Formula  Symmetry  Theory  Remark  Energy of mixing from Rh2CuAl3 and Pt2CuAl3 in the P4/mmm structure [meV/atom]
Pt3RhCu2Al6  I4mm  PET-OMAD-S (machine-learned potential)  doubtful: the cell and its end members may not have kept one structure  7.099
PtRhCuAl3  #139  DFT-LDA  doubtful: the cell and its end members may not have kept one structure  10.28